| compound | symmetry | functional | remark | result |
|---|---|---|---|---|
| CsRb2NaRu2O8 | #164 | r²SCAN | - | energy to give off O2 1.79 eV per molecule; mass that the first step gives off as O2 0.8 % |
| Sn2(PO4)Cl | #63 | r2SCAN+rVV10 | - | energy to give off O2 6.58 eV per molecule; mass that the first step gives off as O2 17.4 % |
| AcNiO3 | #221 | r²SCAN | - | energy to give off O2 3.80 eV per molecule; mass that the first step gives off as O2 2.4 % |
| AcCuO3 | #221 | r²SCAN | - | energy to give off O2 2.85 eV per molecule; mass that the first step gives off as O2 2.4 % |
| Co8(AsPO7)(P2O7)3 | #1 | r2SCAN+U | the crystal is unstable | energy to give off O2 2.52 eV per molecule |
| CaBi(PO4)Cl2 | #2 | r2SCAN+rVV10 | the crystal is unstable | energy to give off O2 3.81 eV per molecule |
| SnPO3Cl3 | #12 | r²SCAN | the crystal is unstable | energy to give off O2 5.21 eV per molecule |
| RbNaRuO4 | Pnna | r²SCAN | the crystal is unstable | energy to give off O2 1.23 eV per molecule |